Computed values

Crystal; Space group; System; Functional; Result
tetragonal AuV8; #139; -; r2SCAN meta-GGA; "elastic stiffness constant C11 286 GPa; elastic stiffness constant C12 159 GPa; elastic stiffness constant C13 152 GPa; elastic stiffness constant C33 287 GPa; elastic stiffness constant C44 64.8 GPa; elastic stiffness constant C66 64.9 GPa"
rhombohedral Ag4Al2LaMg; #166; -; r2SCAN meta-GGA; "Im ε_inter at ħω = 0.5 eV 74; Im ε_inter at ħω = 0.75 eV 59; Im ε_inter at ħω = 1 eV 36; Im ε_inter at ħω = 1.25 eV 25; Im ε_inter at ħω = 1.5 eV 16; Im ε_inter at ħω = 2 eV 11"
trigonal EuHf2N3; #164; -; HSE06 hybrid DFT; calculated band gap 0.00 eV
orthorhombic AlCu8Si2; #71; -; r2SCAN meta-GGA; DOS at EF 0.24 per eV per atom
orthorhombic BiNaNiO4; #74; -; r2SCAN+U; CBM effective mass 0.54 m_e
CuPtF6; Cc; -; r2SCAN+U; "average QTAIM atomic volume of Cu 8.7 Å³; average QTAIM atomic volume of Pt 12.0 Å³; average QTAIM atomic volume of F 12.5 Å³"
C14H10N4; P21/c; -; r2SCAN+rVV10; "carbon 2p occupation number per atom 2.7; centre of gravity of the occupied C 2p states with respect to the top of the valence band -4.42 eV; hydrogen 1s occupation number per atom 0.6; centre of gravity of the occupied H 1s states with respect to the top of the valence band -4.91 eV; nitrogen 2p occupation number per atom 3.5; centre of gravity of the occupied N 2p states with respect to the top of the valence band -2.42 eV"
tetragonal RuTi2Zn; #123; Ru-99 Moessbauer spectrometry; r2SCAN meta-GGA; "isomer shift (IS) at the Ru site relative to Ru metal 0.16 mm/s; Ru Mössbauer quadrupole coupling constant e²qQ 0.00 mm/s; electric field gradient (EFG) Vzz at ruthenium nuclei 0.013 ×10²¹ V/m²; EFG asymmetry (Ru) 0.00"